1. NaCa₂Nb₃O₁₀ in P4/mmm, #123: PBE calculated density 3.898 g/cm3, mean distance to the closest neighbouring atom 2.070 Å, lattice parameter a 3.918 Å, c-axis length 15.03 Å, ⟨d⟩ from the Na site to its 8 NNs 3.120 Å
2. WHf₂SnS₈ in C2/m, #12: PBE calculated density 5.446 g/cm3, mean distance to the closest neighbouring atom 2.481 Å, lattice parameter a 12.13 Å, b 7.273 Å, c-axis length 7.490 Å, conventional unit cell angle β 122.3 degrees